First-principles data

r2SCAN+D3(BJ)-ATM run on L10 PtPd (101), 13.5 Å slab finished: specific surface energy = 1.89 J m⁻²
PET-MAD-S 1.6 (machine-learned potential) run on monoclinic MoWGe2Si2 (100) (C2/m, #12), 16.2 Å slab finished: specific surface energy = 1.64 J m⁻²
SevenNet-l3i5 (machine-learned potential) run on monoclinic GeSiN2O (010) (Cc, #9), 11.3 Å slab finished: specific surface energy = 1.83 J m⁻²
revPBE run on orthorhombic ordered TiSi0.5Ge0.5 (010) (Cmmm, #65), 8.6 Å slab (remark: doubtful: it includes the strain energy of another functional's geometry) finished: specific surface energy = 0.85 J m⁻²
LDA run on PtRu2GaAl2 (Cmmm), (100) surface, 4.2 Å film (remark: doubtful: it includes the strain energy of another functional's geometry) finished: specific surface energy = 2.57 J m⁻²
PBE run on rutile VO2 (001) (P4_2/mnm, #136), 4.3 Å slab finished: specific surface energy = 1.42 J m⁻²
r2SCAN run on L10 FeNi (110), 5.2 Å slab finished: specific surface energy = 2.57 J m⁻²
PBE run on orthorhombic Al2CuCoRu2 (100) (Cmmm, #65), 4.1 Å slab finished: specific surface energy = 2.05 J m⁻²
LDA run on MnP-type CrP (001) (Pnma, #62), 5.9 Å slab (remark: doubtful: it includes the strain energy of another functional's geometry) finished: specific surface energy = 2.92 J m⁻²
PBEsol run on hexagonal In2Sr (10-10) (P6_3/mmc, #194), 8.7 Å slab finished: specific surface energy = 1.06 J m⁻²
PBE run on ZrWTe8 (P422), (100) surface, 13.2 Å film finished: specific surface energy = 0.15 J m⁻²
PBEsol run on orthorhombic PbF2 (001) (P2_12_12_1, #19), 4.0 Å slab finished: specific surface energy = 0.20 J m⁻²
PBE run on MnP-type IrSi (100), 8.4 Å slab finished: specific surface energy = 2.49 J m⁻²
PBEsol run on rhombohedral TaTiC2 (11-20) (R-3m, #166), 6.2 Å slab finished: specific surface energy = 3.91 J m⁻²
LDA run on WMoN2 (Pnnm), (100) surface, 9.8 Å film finished: specific surface energy = 2.51 J m⁻²
LDA run on NiSi2 (Fm-3m), (111) surface, 6.3 Å film (remark: doubtful: it includes the strain energy of another functional's geometry) finished: specific surface energy = 1.31 J m⁻²
PBE run on L12 FePd3 (111), 11.0 Å slab (remark: doubtful: it includes the strain energy of another functional's geometry) finished: specific surface energy = 1.56 J m⁻²
MACE-MPA-0 (machine-learned potential) run on ilmenite-type MgGeO3 (0001), 4.6 Å slab finished: specific surface energy = 1.06 J m⁻²
PET-OMAD-S (machine-learned potential) run on BaPtGe (P213), (001) surface, 6.8 Å film finished: specific surface energy = 0.88 J m⁻²
WC run on rock-salt PbSe (Fm-3m), (110) surface, 8.6 Å film (remark: doubtful: it includes the strain energy of another functional's geometry) finished: specific surface energy = 0.45 J m⁻²
PBEsol+U run on FeTeS (Pmn21), (010) surface, 19.4 Å film (remark: doubtful: it includes the strain energy of another functional's geometry) finished: specific surface energy = 2.02 J m⁻²
WC run on trigonal ordered Cd0.5Zn0.5S (11-20) (P3m1, #156), 3.9 Å slab finished: specific surface energy = 0.41 J m⁻²
PET-OMat-S (machine-learned potential) run on trigonal Ni2Co (0001) (P-3m1, #164), 18.0 Å slab finished: specific surface energy = 1.89 J m⁻²
PET-OMAD-S (machine-learned potential) run on TaMo (Cmmm), (010) surface, 11.5 Å film finished: specific surface energy = 2.75 J m⁻²